First-principles data

At the DFT (r2SCAN) level, an O atom (bonded to 3 In and 1 Zn; 3.71 Å from the defect) at interstitial H (charge -1; as H on metal; nearest metals In at 1.8 Å, In at 2.1 Å, Zn at 2.9 Å, In at 3.4 Å and In at 3.5 Å) in a-InGaZnO$_{4}$ at a low density of 5.53 g/cm³ (remark: not checked against measurements; a learned potential made the glass; usually not the lowest form at this charge; without the cell's charged background, about 0.2 eV higher per unit of positive charge; with the core hole its sign may differ) shows an initial-state O 1s core-level shift (CLS) from the mean O binding energy in the defect-free film of -0.45 eV and an initial-state O 1s core-level binding energy shift relative to the same atom in the defect-free structure of -0.09 eV.

At the DFT (r2SCAN) level, an O atom (bonded to 4 In; 3.72 Å from the defect) at an O vacancy (charge 0; the missing O was bonded to 2 In, 1 Ga and 1 Zn; nearest metals In at 1.6 Å, In at 2.0 Å, Zn at 2.5 Å, Ga at 2.8 Å and Zn at 3.6 Å) in amorphous In-Ga-Zn oxide (In:Ga:Zn = 5:1:3) (remark: not checked against measurements; a learned potential made the glass; with the core hole its sign may differ) shows an initial-state O 1s core-level shift (CLS) from the mean O binding energy in the defect-free film of -0.33 eV and an initial-state O 1s core-level binding energy shift relative to the same atom in the defect-free structure of -0.01 eV.